r²SCAN run on non-crystalline In–Ga–Zn oxide with [In]:[Ga]:[Zn] = 2:1:2, H atom (of a hydroxyl; nearest O at 1.000 and 1.70 Å; its O has Ga at 1.82 Å (which has 4 O), Zn at 1.99 Å (4 O)) at interstitial H (charge -1; as a hydroxyl; nearest metals Ga at 2.3 Å, Zn at 2.4 Å, In at 2.9 Å, Zn at 3.1 Å and In at 3.3 Å) (remark: such values missed their lab check, which had only other elements; a learned potential made the glass; the structure isn't a minimum in HSE06; metals trap two of the electrons, and in HSE06 such forms are almost never as stable as charge +1; includes a lasting rearrangement of the glass) finished: NQCC C_Q for ²H = 0.193 MHz, quadrupole asymmetry parameter η = 0.17